Computed values

Q: What does r²SCAN+rVV10 give for TlAgTiTe3 [P2_1/m]?
A: The mean Bader charge (Tl) is 0.50 e, the mean Bader charge (Ag) is 0.04 e, the mean Bader charge (Ti) is 1.51 e and the mean Bader charge (Te) is -0.68 e.

Q: What does r²SCAN give for ScZnIn [P63mc]?
A: The mean Bader charge (Sc) is 1.47 e, the mean Bader charge (Zn) is -0.64 e and the mean Bader charge (In) is -0.83 e.

Task: estimate the r²SCAN+rVV10 result for NiSc6Br10 [P-1].
Answer: mean Bader charge (Ni) -2.64 e, mean Bader charge (Sc) 1.65 e and mean Bader charge (Br) -0.73 e

Q: What does r²SCAN give for VB3 [C2/m]?
A: The mean Bader charge (V) is 1.28 e and the mean Bader charge (B) is -0.43 e.

Task: estimate the r²SCAN+U result for FeSbF4 [C2/m].
Answer: mean Bader charge (Fe) 1.60 e, mean Bader charge (Sb) 1.51 e and mean Bader charge (F) -0.78 e

Task: estimate the r²SCAN+rVV10 result for Cs2Sc2Sb2S [I4/mmm].
Answer: mean Bader charge (Cs) 0.69 e, mean Bader charge (Sc) 1.64 e, mean Bader charge (Sb) -1.60 e and mean Bader charge (S) -1.46 e

Q: What does r²SCAN+rVV10 give for TaNbSe4 [P-6m2]?
A: The mean Bader charge (Ta) is 1.65 e, the mean Bader charge (Nb) is 1.53 e and the mean Bader charge (Se) is -0.79 e.

Q: What does r²SCAN give for AgPtAuF6 [P-31c]?
A: The mean Bader charge (Ag) is 0.84 e, the mean Bader charge (Pt) is 1.96 e, the mean Bader charge (Au) is 0.82 e and the mean Bader charge (F) is -0.60 e.

Task: estimate the r²SCAN result for Ba2PtAgZn [P2_1/m].
Answer: mean Bader charge (Ba) 1.15 e, mean Bader charge (Pt) -1.26 e, mean Bader charge (Ag) -0.98 e and mean Bader charge (Zn) -0.06 e

Q: What does r²SCAN give for SrFeAl4 [Pmma]?
A: The mean Bader charge (Sr) is 1.28 e, the mean Bader charge (Fe) is -3.83 e and the mean Bader charge (Al) is 0.64 e.

Task: estimate the r²SCAN+rVV10 result for C20H10La2O18 [P-1].
Answer: mean Bader charge (La) 2.34 e, mean Bader charge (H) 0.43 e, mean Bader charge (C) 0.69 e and mean Bader charge (O) -1.27 e

Q: What does r²SCAN+U give for CaMg4V3O12 [Cc]?
A: The mean Bader charge (Ca) is 1.59 e, the mean Bader charge (Mg) is 1.77 e, the mean Bader charge (V) is 2.24 e and the mean Bader charge (O) is -1.28 e.

Task: estimate the r²SCAN+U result for infinite-layer LaNiO2.
Answer: mean Bader charge (La) 2.04 e, mean Bader charge (Ni) 0.65 e and mean Bader charge (O) -1.35 e

Q: What does r²SCAN give for La2MnNi2 [Immm]?
A: The mean Bader charge (La) is 1.10 e, the mean Bader charge (Mn) is -0.09 e and the mean Bader charge (Ni) is -1.05 e.

Q: What does r²SCAN+rVV10 give for KSrTaSe4 [P2_1/m]?
A: The mean Bader charge (K) is 0.84 e, the mean Bader charge (Sr) is 1.54 e, the mean Bader charge (Ta) is 1.80 e and the mean Bader charge (Se) is -1.04 e.

Q: What does r²SCAN+U give for CeSBr3 [C2/m]?
A: The mean Bader charge (Ce) is 2.04 e, the mean Bader charge (S) is -0.25 e and the mean Bader charge (Br) is -0.60 e.

Q: What does r²SCAN give for AgPdAs2O7 [C2]?
A: The mean Bader charge (Ag) is 0.84 e, the mean Bader charge (Pd) is 1.40 e, the mean Bader charge (As) is 2.79 e and the mean Bader charge (O) is -1.12 e.

Q: What does r²SCAN+rVV10 give for Ag5Bi2Br12 [P-1]?
A: The mean Bader charge (Ag) is 0.56 e, the mean Bader charge (Bi) is 1.49 e and the mean Bader charge (Br) is -0.48 e.

Task: estimate the r²SCAN+rVV10 result for Fr2CuMnS4 [Fddd].
Answer: mean Bader charge (Fr) 0.84 e, mean Bader charge (Cu) 0.57 e, mean Bader charge (Mn) 1.17 e and mean Bader charge (S) -0.85 e

Q: What does r²SCAN+rVV10 give for Cs2RbPtO2 [Pnnm]?
A: The mean Bader charge (Cs) is 0.76 e, the mean Bader charge (Rb) is 0.82 e, the mean Bader charge (Pt) is 0.00 e and the mean Bader charge (O) is -1.17 e.

Q: What does r²SCAN+rVV10 give for ScPTe [Pmm2]?
A: The mean Bader charge (Sc) is 1.63 e, the mean Bader charge (P) is -0.64 e and the mean Bader charge (Te) is -0.99 e.

Q: What does r²SCAN give for Heusler Pd2MnAl [Fm-3m]?
A: The mean Bader charge (Pd) is -1.27 e, the mean Bader charge (Mn) is 0.87 e and the mean Bader charge (Al) is 1.67 e.

Task: estimate the r²SCAN result for ScNi2Cu [I4/mmm].
Answer: mean Bader charge (Sc) 1.51 e, mean Bader charge (Ni) -0.58 e and mean Bader charge (Cu) -0.35 e

Q: What does r²SCAN give for Zr4O5N2 [P1]?
A: The mean Bader charge (Zr) is 2.58 e, the mean Bader charge (O) is -1.36 e and the mean Bader charge (N) is -1.75 e.